Simulation summary

formula, symmetry, theory, remark, energy of mixing from Ti2Ni2GeSi and Ti2Ni2SnSi in the Pmn21 structure [meV/atom]
Ti4Ni4SnGeSi2, Pm, revPBE, doubtful: it includes the strain energy of another functional's geometry, 10.99